Calculated properties

LiMg2Mn3O8 (lithium magnesium manganese oxide) (space group R3m) was studied in GGA-PBEsol, where its cell volume per atom equals 10 Å^3/atom.
A neutral Ge vacancy (site 2 of 3) in Ge3Si2C3 (space group P3m1) (32-atom cell) was studied in GGA-PBE, where its N(E) within ~0.4 eV of E_F equals 0.143 states/eV per atom.